First-principles data

Formula	Symmetry	Theory	Remark	Formation energy [eV/atom]	observed
WMoTi4C4	Pm	RPA@r²SCAN	-	-0.7	-
HgAg2SiSTe3	Cm	TM	-	-0.1	-
CuCoRhTa	F-43m	r²SCAN+rVV10	-	-0.2	-
Cu2CaSiAs	I4mm	r²SCAN+rVV10	-	-0.5	-
Zn2HgS2Te	Imm2	BEEF-vdW	-	-0.5	-
AgKAsCl6	C2	LDA	-	-1.0	-
ZnPt3V2	P4/mmm	SevenNet-l3i5 (machine-learned potential)	-	-0.6	-
NaKPH	P3m1	WC	-	-0.4	-
GaNi2Ti3	P4/mmm	PET-OMat-S (machine-learned potential)	-	-0.4	-
Al4Zr5Y	P4/mmm	HSE06	-	-0.3	-
Zr3Te2Se	R32	optB88-vdW	-	-1.1	-
MgCd3O4	P-4m2	r2SCAN	-	-1.6	-
Cu2Rb2SeTe	P-6m2	WC	-	-0.6	-
double perovskite Sr2AlTaO6	Fm-3m	r²SCAN+D3(BJ)	-	-3.4	-
PbSiO4	P2/c	rVV10	doubtful: it includes the strain energy of another functional's geometry	-1.8	-
Sn2CdTe2Se	C2	PBEsol	-	-0.3	-
TaLuN2O	Ima2	SevenNet-0 (machine-learned potential)	-	-2.0	-
KRbBr2	R-3m	PBEsol	-	-1.9	-
InCuNi	Amm2	HSE06	-	0.0	-
Al2BAs2Sb	Imm2	r2SCAN	-	-0.2	-
Ni2CuMgC	P4/mmm	HSE06	doubtful: it includes the strain energy of another functional's geometry	0.0	-
FrAuS	Cmcm	r²SCAN+D3(BJ)-ATM	-	-0.9	-
TlLi	Pm-3m	PBEsol	-	-0.3	formation enthalpy -53.6 kJ/mol (B2)
SnCaSr2Te4	P2/m	PBEsol	-	-1.3	-
TiYS	P4/nmm	TM	-	-1.3	-
Bi2ZnCaBa	Cmc21	SCAN	doubtful: it includes the strain energy of another functional's geometry	-0.8	-
MgNiY2	P4/mmm	PBEsol	-	-0.2	-
TaBiPbBaO6	Cm	SevenNet-0 (machine-learned potential)	-	-2.2	-
MoTiTa2Si4	Pmm2	PET-OMAD-S (machine-learned potential)	-	-0.4	-
Zn4Si	Cmmm	r²SCAN+SOC	-	0.1	-
MnSbO2I	P21/m	LDA	not the ground state; doubtful: it includes the strain energy of another functional's geometry	-1.2	-
Ta2Hf2CN	Cmmm	PET-OMAD-S (machine-learned potential)	-	-0.9	-